{"formula": "O3-NaCrO₂", "sg": "R3̄m", "xc": "r2SCAN", "maximum atomic magnetic moment μ_max [μ_B]": 2.42, "μ_0M_s [T]": 0.00, "magnetic energy difference ΔE = E_other − E_FM (lowest-energy other order) [meV per magnetic atom]": -32}